Simulation summary

* a-InGaZnO4, In atom (neighbours O at 2.11, 2.12 and 2.19 Å; H at 1.98 Å; nearest metal Zn at 2.99 Å; 1.94 Å from the defect) with the most spin in its sphere at an O vacancy holding one H (charge 0; as H on metal; the missing O was bonded to 2 In and 1 Zn; nearest metals In at 1.9 Å, In at 2.2 Å, Zn at 2.4 Å, Ga at 3.4 Å and Ga at 3.6 Å): DFT-r2SCAN (remark: a learned potential made the glass; it may ionize in a larger cell; this form is never the stable one in HSE06) s-orbital spin population in the atom's PAW sphere 0.156 electrons, α minus β p-electron population in the atom's PAW sphere 0.055 electrons, l = 2 spin population in the atom's PAW augmentation sphere 0.001 electrons